DFT results

SnGeSi8 in P1 was studied in AM05 (remark: doubtful: it includes the strain energy of another functional's geometry), where its formation energy referenced to the C2 phases of GeSi4 and SnSi4 equals 3.468 meV atom⁻¹.